Simulation summary

Task: estimate the HSE06 result for the Mo_Ti defect in rutile titanium dioxide (charge -1, spin 3/2, about D2h symmetry).
Answer: spin population summed over all Mo atoms 2.18 electrons, spin population summed over all O atoms 0.38 electrons and spin population summed over all Ti atoms 0.45 electrons